formula  case  functional  remark  result
O diffusion along the Σ7 (111) twist grain boundary in fcc Cu  -  RPBE  the same calculation in r2SCAN missed its lab check  migration barrier of the interstitial O (along [3-2-1]) 0.76 eV; migration barrier of the interstitial O (along [14-5]) 0.76 eV
O diffusion along the coincidence interface of Ir(111) with β-Si3N4(0001)  matched at 25:3 surface cells, rotated by 30°, Si3N4 strained by 3.2% and 3.2%  r2SCAN  this method missed its lab check; an idealized interface; metastable, as the host can rebuild around the defect; some host atoms leave their sites in the lowest form  migration barrier of the interstitial O (along [-101]) 2.59 eV; migration barrier of the interstitial O (along [1-21]) 2.59 eV
O diffusion along the coincidence-site-lattice interface between Cu(111) and Al-terminated α-Al2O3(0001)  matched at 13:4 surface cells, rotated by 13.9°, Al2O3 strained by -4.2% and -4.2%  RPBE  the same calculation in r2SCAN missed its lab check; an idealized interface; the cell's two interfaces act on each other across the thin layer  migration barrier of the interstitial O (along [-101]) 1.91 eV; migration barrier of the interstitial O (along [1-21]) 1.91 eV